compound; space group; case; method; remark; E_vac − E_CBM [eV]
Pt2La2SbP; P3m1; (11-20) slab, 6.6-Å-thick slab; DFT (r2SCAN); -; 3.56
AsP3; Cm; nanosheet, layer count 3; r2SCAN+rVV10; doubtful; 4.93
Zn3Mg2S4Se; I-4m2; (100) slab, 7.8-Å-thick slab; HSE12; -; 3.03
BaI4; P-1; (100) slab, 11.5-Å-thick slab; MS1; -; 4.35
FeTlBr3; Pnma; (001) slab, 22.6-Å-thick slab; DFT (r2SCAN); -; 3.88
ZnCd2MgO4; C2/m; (010) slab, 6.3-Å-thick slab; DFT-PBEsol; -; 4.82
CdMgTe2; R3m; (11-20) slab, 6.9-Å-thick slab; DFT (r2SCAN); -; 3.31
InSbO3; R3m; (11-20) slab, 11.9-Å-thick slab; DFT (r2SCAN); doubtful: the cells may differ in a second way, such as a distortion that only some of them made, so their differences needn't come from the stated change; 3.72
PbClI; P3m1; nanosheet, layer count 3; MS0; doubtful; 3.65
silver aluminium selenide (AgAlSe2); P42/m; (101) slab, 12.9-Å-thick slab; DFT-PBEsol; -; 3.63
AcHO2; P21/m; (100) slab, 13.0-Å-thick slab; TPSS; -; 1.22
Al4GaN2As3; R3m; (11-20) slab, 5.5-Å-thick slab; hybrid DFT (HSE06); doubtful: the cells may differ in a second way, such as a distortion that only some of them made, so their differences needn't come from the stated change; 4.32